Simulation summary

Q: What does r2SCAN give for monoclinic In$_{2}$B$_{3}$N$_{5}$ (space group Cm, #8)?
A: The unit-cell parameter a is 10.59 Å, the length of lattice vector b is 2.804 Å and the c is 7.849 Å.